Simulation summary

alpha-quartz SiO2 in P3221, Mg on Si's site next to interstitial K, charge 0, spin 1/2, about C1 symmetry, nucleus: K with 9 O at 2.43 to 3.07 Å and 1 Mg at 2.78 Å, part of the defect, 4.28 Å from the atom with the most spin | DFT-HSE06 (remark: HSE06, which gave the structure, may spread the hole too far; the isotropic part lacks core polarization) | smallest-magnitude principal value of the ³⁹K hyperfine tensor 1.36 MHz | ³⁹K hyperfine tensor eigenvalue middle in magnitude 1.39 MHz | potassium-39 hyperfine principal value, largest by magnitude 3.91 MHz